B3LYP-D4/C-PCM run on Sc(OH)2(H2O)–OSi(OH)3 molecule in water, prior to attack on the bond marked by the dash finished: d(Sc–O) for the bond to the leaving group = 1.986 Å